Simulation summary

Crystal; Space group; Method; Calculated electronic band gap [eV]
CuMgO₂; #166; HSE03; 0.00